DFT results

When the (10-11) surface of Nb6Ru7 [R-3m] (8.7 Å film) is calculated with DFT-r2SCAN, the mean distance to the closest neighbouring atom is 2.550 angstrom, the slab thickness between the outermost nuclei is 8.167 angstrom and the shortest nearest-neighbor distance is 2.426 angstrom.